Simulation summary

| Compound | Symmetry | Case | Method | Result |
|---|---|---|---|---|
| HgCdSe$_2$ | Cm, No. 8 | - | DFT (PBEsol) | D$_{calc}$ 6.862 g cm⁻³; average nearest-neighbour interatomic distance 2.641 Å; cell parameter a 22.40 Å; b 4.329 Å; lattice parameter c 7.476 Å; angle β between the conventional lattice vectors a and c 109.4 ° |
| Ba2PbZr3O9 | P4/mmm | - | DFT (PBEsol) | D$_{calc}$ 6.878 g cm⁻³; average nearest-neighbour interatomic distance 2.252 Å; cell parameter a 4.168 Å; lattice parameter c 12.50 Å; average Zr-site bond length (6 nearest neighbors) 2.084 Å |
| B2 AlSc | Pm$\bar{3}$m, No. 221 | biaxially strained by -1.2% in the (001) plane | DFT (PBEsol) | D$_{calc}$ 3.218 g cm⁻³; average nearest-neighbour interatomic distance 2.889 Å; minimum first-shell distance around Al 2.889 Å; maximum first-shell bond length around aluminum 2.889 Å; ε$_⊥$ (normal to the (001) plane) 1.897 % |
| antiperovskite ZnCNi$_3$ | - | biaxially strained by +2% in the (001) plane | DFT (PBE) | D$_{calc}$ 7.654 g cm⁻³; average nearest-neighbour interatomic distance 2.048 Å; minimum first-shell distance around Zn 2.675 Å; maximum first-shell bond length around zinc 2.718 Å |